r²SCAN+rVV10 gives the band of the symmetric C-H stretch of CH3 bonded to C (2 modes per cell) at the reacting site after the step Ru(dmbd)(CO)3 → Ru(dmbd)(CO)2* + CO (dmbd = 2,3-dimethylbutadiene) on β-Si3N4(0001) surface terminated with 6.0 NH2 and 6.0 NH per nm² (cell covering 1.5 square nanometres) (remark: the product may have lower forms) a mean length of the stretching bonds of 1.096 Å and a Cartesian force constant between the bond's two atoms (along the bond) of 29.1 eV/Å².
r²SCAN+rVV10 predicts that the non-polar Pbcn phase of HfO2 with 6.25% of the cations replaced by La and 1.56% of the O sites vacant for charge compensation (epitaxially strained to the (111) plane of the polar phase at +2% biaxial strain, in its own lowest-energy orientation, single Hf30La2O63 SQS) has an effective coordination number of La of 6.4, a mean bond length of La of 2.407 Å, an effective coordination number of Hf of 5.8, a mean bond length of Hf of 2.096 Å, an effective coordination number of O of 2.9 and a mean bond length of O of 2.104 Å.
PBEsol ΔSCF on r²SCAN+rVV10 geometries predicts that a Br atom (bonded to Si) of intact adsorbed SiBr4 on bare Ru(0001) surface (surface concentration Γ = 0.99 nm⁻²) (remark: its lab check passed, but had no case like this; at best metastable, as a reacted form is lower; a charge-transfer final state, so the main line may lie higher) has a core-level Br 3d5/2 binding energy (from the Fermi level, calibrated to one measured line) of 69.89 eV.
transition-state theory on r²SCAN+rVV10 predicts that the reaction BCl* → B* + Cl* (decomposition of an adsorbed fragment; the group's Cl moves to a surface Ge atom that is bonded to its site) bridging neighbouring atoms of two dimers in one row (Si and Si) on otherwise adsorbate-free Si0.5Ge0.5(001) 2×1 surface, epitaxially strained to Si (−2.0%) (cell cross-section 2.36 nm² parallel to the surface) (remark: this method missed its lab check on barriers; a state with two lone dangling bonds may have a lower, spin-polarized form; one random arrangement of the alloy; the reference surface relaxed to a lower form) has a log10 of the rate constant of crossing the barrier in s⁻¹ (400 °C) of 2.5, a log10 of the rate constant of crossing the barrier in s⁻¹ (600 °C) of 4.8, a log10 of the rate constant of crossing the barrier in s⁻¹ (800 °C) of 6.3 and a log10 of the rate constant of crossing the barrier in s⁻¹ (1000 °C) of 7.3.
r²SCAN+rVV10 gives the etch step (*Si)2(*SiH)SiF + HF(g) + H2O(g) → (*Si)(*SiH)SiF2 + *SiH + H2O(g) (HF breaking the Si-Si back bond, with H2O as the proton's relay; doped with P; P in place of a subsurface Si, two bonds from the site) on (2×1) Si(100) with one hydrogen atom chemisorbed on each atom of the surface dimers (computational cell spanning 1.18 nm² in the surface plane) (remark: a state is metallic, and so sensitive to the k-mesh; for very heavy doping, and the dopant's effect is uncertain by about 0.1 eV) a zero-point correction to the reaction energy (from the separated reactants to the separated products) of 0.00 eV.
r²SCAN+rVV10 predicts that the etch step (*O)3Si(CH3) + CF3(g) → (*O)3Si(CH2•) + CHF3(g) (CF3• taking H) on low-cristobalite SiO2(101) carrying 4.9 single silanol (≡Si–OH) sites per nm² (computational cell spanning 1.63 nm² in the surface plane) (remark: this method missed its lab check on barriers; a barrierless path may exist; semilocal DFT tends to lower or remove radicals' barriers) has an activation barrier (from the adsorbed state) of 0.54 eV, a transition-state energy (relative to the separated reactants) of 0.26 eV, a reverse barrier (from the adsorbed products) of 0.65 eV and an overall barrier (largest rise from any state to a later one, desorption included) of 0.54 eV.
PBEsol ΔSCF on r²SCAN geometries gives O on N's site next to Si on B's site in BN (space group F-43m) (charge 0, atom: O with 2 B at 1.44 Å and 1 Si at 1.68 Å, part of the defect) (remark: such values missed their lab check) a core-level O 1s binding-energy shift (relative to O on N's site at charge +1) of -2.30 eV.
ωB97X-D3(BJ) predicts that the reactant complex of the gas-phase oxidative addition NbCp(CO)3 + SiH2Cl2 → NbH(SiHCl2)Cp(CO)3 (in the singlet electronic state) has a Si-H distance (bond that the reaction breaks) of 1.47 Å, a Si-H Mayer bond order (bond that the reaction breaks) of 0.95, a Nb-Si distance (bond that the reaction forms) of 3.90 Å, a Nb-Si Mayer bond order (bond that the reaction forms) of 0.00, a Nb-H distance (bond that the reaction forms) of 4.11 Å and a Nb-H Mayer bond order (bond that the reaction forms) of 0.00.
r²SCAN+rVV10 gives a free-standing (110) slab of polar orthorhombic (Pca21) Hf0.5Zr0.5O2 with 8 cation layers (polar axis: c, cation order: alternating Hf/Zr planes, added O (as peroxide): 1 per face per 37 Å² cell) (remark: not checked against measurements) a polar displacement in the film's middle as a share of the bulk's (along the bulk's direction) of 91 %, a polar displacement of the cations relative to the anions in the film's middle (in-plane magnitude) of 0.262 Å and a polar displacement of the cations relative to the anions in the film's middle (out-of-plane magnitude) of 0.000 Å.
HSE gives the Cl–Li complex (ClO–LiGa) in beta-Ga2O3 (charge 0, spin 1/2, on the Ga site with 4 O at a mean 1.84 Å and the O site with 3 Ga at a mean 1.91 Å, about C1 symmetry, nucleus: Li with 3 O at 1.78 to 1.88 Å and 1 Cl at 2.27 Å, part of the defect, 1.88 Å from the atom with the most spin) (remark: the sign means little, as η is near 1) a quadrupole coupling eQVzz/h of ⁷Li of -0.31 MHz and a field-gradient asymmetry η of 0.91.
RPBE gives an isolated Ge adatom on O-terminated TiN(111) (a full O monolayer in place of the next N layer) (remark: the same calculation in r2SCAN+rVV10 missed its lab check on barriers; an idealized termination) a hopping diffusion barrier in the easiest direction of 0.237 eV.
r²SCAN gives F on O's site in amorphous In-Zn oxide (In:Zn = 1:3) (at an O site originally bonded to Zn at 1.99 Å, Zn at 2.02 Å, In at 2.13 Å, In at 2.30 Å) (remark: a learned potential made the glass; not checked against measurements; one site in one model; one of its charges may have a lower form; includes a lasting rearrangement of the glass; in a larger cell the conduction band may take its electrons) a transition level below conduction band (+1/-1) of -1.30 eV.
G0W0@ωB97X-D3(BJ)//ωB97X-D3(BJ) predicts that gaseous IrOF4 (name: tetrafluorooxoiridium) (remark: not checked against measurements) has a binding energy of occupied level 19 (counted from the highest, with levels of like energy grouped) of 36.1 eV and a binding energy of occupied level 20 (counted from the highest, with levels of like energy grouped) of 38.0 eV.
RPBE//rev-vdW-DF2 gives the elementary step SiBrCl3* → SiCl3* + Br* on the Si-terminated ZrSi2(021) surface, axes c < a < b (remark: DFT didn't follow the whole path) an energy of the transition state relative to the gas-phase reactant of 0.87 eV.
r²SCAN with HSE06 band edges predicts that Cu on Ga's site in Ga3AlP4 (space group P-43m) (an ordered alloy, in the growth that favours it most, with chemical potentials relative to the elements of -0.08 eV for Cu and -0.84 eV for Ga) (remark: not checked against measurements) has a formation energy with Fermi level at valence band top (charge 0) of 1.64 eV and a formation energy with Fermi level at valence band top (charge -2) of 3.32 eV.
LAK ΔSCF on r²SCAN geometries predicts that the O atom (of those within 4 Å) whose 1s level changes most at an O vacancy (charge +2) in amorphous InGaZnO4 (remark: not checked against measurements; a learned potential made the glass; without the cell's charged background, about 0.2 eV higher per unit of positive charge; some sites include a lasting rearrangement of the glass) has a core-level O 1s binding-energy shift (relative to its element's mean in the defect-free film, mean over the 3 sites where it's bonded to 3 In) of 0.12 eV, a core-level O 1s binding-energy shift (relative to its element's mean in the defect-free film, mean over the 7 sites where it's bonded to 1 In and 2 Ga) of 0.52 eV, a core-level O 1s binding-energy shift (relative to its element's mean in the defect-free film, mean over the 8 sites where it's bonded to 1 In, 1 Ga and 1 Zn) of 0.28 eV and a core-level O 1s binding-energy shift (relative to its element's mean in the defect-free film, mean over the 11 sites where it's bonded to 1 In, 1 Ga and 2 Zn) of 0.62 eV.
PBE0-D3(BJ)//ωB97X-D3(BJ) predicts that the gas-phase dissociative ionization e⁻ + GaH2(hmds) → GaH(hmds)⁺ + H + 2 e⁻ (hmds: bis(trimethylsilyl)amido) (remark: not checked against measurements) has a thermochemical threshold energy at 0 K of 9.06 eV.
HSE predicts that a Pd substitutional (PdGe) in diamond-cubic Ge (space group Fd-3m, cubic) (μ_tot(q = +1) = 1 μB, μ_tot(q = 0) = 0 μB) (remark: the spin is unsure; such values missed their lab check) has a relaxation energy (charge +1, from the geometry of charge 0) of 0.09 eV, a Huang Rhys factor (charge +1, from the geometry of charge 0) of 12, an effective phonon energy (charge +1, along the +1/0 configuration coordinate) of 8 meV, a relaxation energy (charge 0, from the geometry of charge +1) of 0.12 eV, a Huang Rhys factor (charge 0, from the geometry of charge +1) of 11 and an effective phonon energy (charge 0, along the +1/0 configuration coordinate) of 10 meV.
transition-state theory on RPBE with PBEsol's prefactor predicts that a Sb monomer on Pd(100) (remark: the same calculation in r2SCAN+rVV10 missed its lab check on barriers; the program warned about an electronic state; the slab's magnetism may be an artefact; the prefactor is assumed, and may be tenfold off) has a rate per path of exchange with a surface atom (25 °C) of 0.046 s⁻¹, a rate per path of exchange with a surface atom (100 °C) of 28 s⁻¹, a rate per path of exchange with a surface atom (250 °C) of 41000 s⁻¹ and a rate per path of exchange with a surface atom (400 °C) of 2.3e+06 s⁻¹.
r²SCAN+rVV10 predicts that the reaction NH2* → NH* + H* (ligand's decomposition on a metal; following NH3 → NH2* + H) on bare W(110) surface (cell cross-section 1.13 nm² parallel to the surface) has a zero-point correction to the activation barrier of -0.20 eV and a zero-point correction to the reaction energy of -0.15 eV.
HSE06 (partly with r²SCAN force constants) + T-matrix predicts that substitutional Be on the Ga site (BeGa) in zinc-blende GaAs (space group F-43m, cubic) (q = -1) (remark: not checked against measurements; the defect's scattering is probably a little low; a charged defect's resonance can depend on the cell's size) has a lowest resonant phonon-scattering frequency (sharp or broad, from the scattering phase shifts) of 3.6 THz.
B3LYP-D4/C-PCM gives the first transition state in the aqueous cleavage of the Si-N bond of Si(NH2)2(OH)-NHSiH3 (a cluster model of silicon nitride) by water (no further explicit waters, etchant at 1 mol/L, associative path; at this point: Si-O forms and H transfer) a Si-N distance (bond to the leaving group) of 1.707 Å, a magnitude of the imaginary frequency of 246 cm-1, a Si-O distance (forming bond) of 2.543 Å and an angle between the forming bond and the bond to the leaving group of 92 degrees.
r²SCAN+rVV10 gives Li-P co-doped wurtzite AlN with 16.7% Li and 16.7% P on the cation sites (cell relaxed to zero stress, single Al32Li8P8N48 SQS, all units switched together via the layered hexagonal phase) a volume per cation site (at the transition state) of 19.10 Å³, a c/a ratio (at the transition state) of 1.259 and a computed band gap (at the transition state) of 0.92 eV.
HSE predicts that a Si dangling bond (backed by two Si and one O) with added H near the interface of HfSiO4 on Si(001) (0.7 Å into the Si from interface 1, the upper (001) face of Si against HfSiO4) (remark: one site in one model; a lower structure may be missing; this method missed its lab check) has a passivation reaction energy (negative if exothermic) exchanging atoms with H2 molecules (Fermi level at mid-gap of Si) of -1.28 eV.
TASK on r²SCAN geometries predicts that crystalline Si3Ge (P-4m2) with 7.5×10²⁰ cm⁻³ of Mn impurities at 6.25% Ge-site occupancy (ordered alloy, neutral dopants in a periodic supercell, undoped r2SCAN lattice parameters, without SOC) (remark: not checked against measurements; a negative gap means that bands overlap; its carriers are neither clearly free nor bound) has a computed gap between the doped cell's filled and empty bands (at the sampled k-points) of -0.141 eV.
RPBE//rev-vdW-DF2 gives the reaction SiCl4* → SiCl3* + Cl* on Si-terminated IrSi(011) (axes b < a < c) precovered with 2.5 CH2CHCH2 per nm² (1.57 nm² of surface per periodic cell) (remark: the barrier may be too high, as the path starts above the reactants' lowest state) an energy of the transition state relative to the gas-phase reactant of 2.09 eV and an energy of the transition state less that on the clean surface, both relative to the gas of 0.71 eV.
r²SCAN ΔSCF gives a Ga atom (with a share of the trapped electrons; neighbours O at 1.85, 1.95 and 1.95 Å; nearest metal Ga at 2.46 Å; 6.24 Å from the defect) at interstitial H (charge -1; as a hydroxyl; nearest metals In at 2.7 Å, In at 2.9 Å, Ga at 3.1 Å, Ga at 3.2 Å and In at 3.2 Å) in amorphous 1:2:1 indium-gallium-zinc oxide (remark: not checked against measurements; a learned potential made the glass; metals trap two of the electrons, and in HSE06 such forms are almost never as stable as charge +1; includes a lasting rearrangement of the glass; without the cell's charged background, about 0.2 eV higher per unit of positive charge) a core-level Ga 2p binding-energy shift (relative to its element's mean in the defect-free film) of -0.48 eV.
RPBE at r²SCAN's lattice gives the B–Be complex (BSi–BeSi) in 4H-SiC (4H host, C1-symmetric defect of net charge -1) a bond length B-C (the shortest at the defect) of 1.610 Å and a mean distance from Be to 3 C neighbours (for the defect's Be) of 1.794 Å.
r²SCAN on HSE06 geometries predicts that substitutional Sb on the N site (SbN) in wurtzite AlN (charge +2, spin 1, about Cs symmetry, nucleus: N with 4 Al at 1.87 to 1.90 Å, 3.04 Å from the atom with the most spin) has a quadrupole coupling eQVzz/h of ¹⁴N of 0.42 MHz and a net spin on the atom (in its Voronoi cell) of 0.071 electrons.
r²SCAN predicts that Zn at the Σ3 (111)[1-10] symmetric tilt grain boundary in fcc Ir (one solute atom per 0.77 nm²) (remark: only its sign was checked against measurements) has a Rice-Wang change in the work of separation per solute atom (negative if embrittling) (solute at its most stable site on either fracture surface) of -0.42 eV and a change in the work of separation per area (solute at its most stable site on either fracture surface) of -0.09 J/m².
RPBE//rev-vdW-DF2 gives CH2OH adsorbed on Mo(110) already carrying 8.9 Cl adatoms per square nanometre (1.12 nm² of surface per periodic cell) (remark: the same calculation in rev-vdW-DF2 missed its lab check on clean surfaces; the layer rearranges into a higher form than its reference, and a lower one may exist) a formation energy (against CH4(g), H2O(g) and H2(g)) of 3.42 eV and a change in adsorption energy from the clean surface (positive if weaker) of 2.09 eV.
r²SCAN+rVV10 predicts that wurtzite ZnS with Ca on 33.3% of the cation sites (stress-free, one quasi-random Zn32Ca16S48 cell) (remark: not checked against measurements) has a longitudinal sound speed along c at open circuit of 4.37 km/s.